r2SCAN with semicore states predicts that an O atom (bonded to 1 In, 1 Ga and 1 Zn at 1.89 to 2.09 Å) in amorphous oxide with a metal composition of In:Ga:Zn = 3:1:1 (non-defective cell, melt-quench realization 6) (remark: such values missed their lab check; a learned potential made the glass) has a ¹⁷O quadrupolar coupling constant C_Q of 4.81 MHz.